Calculated properties

orthorhombic Y2TiO5 (space group Pnma), Y on Ti's site, in the growth that favours it most | r2SCAN with HSE06 band edges | formation energy with Fermi level at valence band top (charge +2) 1.66 eV | formation energy with Fermi level at valence band top (charge 0) 2.56 eV | formation energy with Fermi level at valence band top (charge -1) 3.72 eV
alpha-V$_2$Zn$_2$O$_7$, nitrogen atom occupying an oxygen lattice site (N$_{\mathrm{O}}$), 8f site at (0.22, 0.27, 0.36), most favorable growth conditions for the defect | r2SCAN with HSE06 band edges | formation energy with Fermi level at valence band top (charge +1) 2.49 eV | formation energy with Fermi level at valence band top (charge 0) 3.53 eV | formation energy with Fermi level at valence band top (charge -1) 5.46 eV
Hf$_2$N$_2$Se (space group P6$_3$/mmc), carbon atom occupying a nitrogen lattice site (C$_{\mathrm{N}}$), optimal growth conditions for forming the defect | r2SCAN with HSE06 band edges | formation energy with Fermi level at valence band top (charge +3) 2.28 eV | formation energy with Fermi level at valence band top (charge +2) 2.05 eV | formation energy with Fermi level at valence band top (charge +1) 2.22 eV | formation energy with Fermi level at valence band top (charge 0) 1.96 eV | formation energy with Fermi level at valence band top (charge -1) 2.23 eV
wurtzite-derived CdGeN$_2$, antimony atom occupying a germanium lattice site (Sb$_{\mathrm{Ge}}$), atomic chemical potentials pinned by the products of host decomposition | r2SCAN with HSE06 band edges | formation energy with Fermi level at valence band top (charge +1) -0.11 eV | formation energy with Fermi level at valence band top (charge 0) 2.14 eV